Compound, Case, Theory, Remark, Result
the gas-phase reaction Al(iPr-amd)(CH3)2 → Al(CH3CH(CH3)NC(CH3)NCHCH3)(CH3)2 + CH3, "iPr-amd: N,N'-diisopropylacetamidinate", optB88-vdW//PBE0-D3(BJ), not checked against measurements, molar enthalpy of reaction at 298 K 295.7 kJ mol⁻¹
the gas-phase reaction SiHCl3 + HF → SiFCl3 + H2, -, r²SCAN-D4//PBE0-D3(BJ), -, "reaction enthalpy change, ΔH_rxn (298 K) -133.1 kJ mol⁻¹"
the gas-phase reaction Ru(hfac)2(CO)2 → Ru(hfac)(CO)2 + hfac, hfac: hexafluoroacetylacetonate, PBE0-D3(BJ), not checked against measurements, "molar enthalpy of reaction at 298 K 322.2 kJ mol⁻¹; ΔS_reaction (T = 298 K, P = 1 bar) 240 J/(mol K)"
gas-phase reaction NiCp2 + NH3 → NiCp(NH2) + CpH, -, r²SCAN-D4//PBE0-D3(BJ), not checked against measurements, "reaction enthalpy change, ΔH_rxn (298 K) 127.0 kJ mol⁻¹"
gas-phase reaction SiCl3(OtBu) → SiCl3(OH) + Me2C=CH2, -, CCSD(T)//PBE0-D3(BJ), not checked against measurements, "reaction enthalpy change, ΔH_rxn (298 K) 64.3 kJ mol⁻¹"
gas-phase reaction SiCl3N(CH3)2 → SiCl3N(CH2)(CH3) + H, -, r²SCAN+rVV10//PBE0-D3(BJ), not checked against measurements, molar enthalpy of reaction at 298 K 371.8 kJ mol⁻¹
the gas-phase reaction BMe2(NEt2) → BMe2(NHEt) + C2H4, -, CCSD(T)//PBE0-D3(BJ), not checked against measurements, "reaction enthalpy change, ΔH_rxn (298 K) 71.5 kJ mol⁻¹"
Co(tmeda)Cl2 + AlH3 → CoH(tmeda)Cl + AlH2Cl ligand-transfer reaction in the gas phase, tmeda: tetramethylethylenediamine, PBE0-D3(BJ)//ωB97X-D3(BJ), not checked against measurements, enthalpy change from reactants to products at 298 K 19.6 kJ mol⁻¹